{"compound": "rhombohedral YOF", "space_group": "R-3m", "system": "Se on O's site", "method": "DD-RSH-CAM", "distance from the Se atom to its nearest neighbour, Y (charge -4) [Å]": 2.63, "displacement of the Se atom from the lattice site (charge -4) [Å]": 0.51}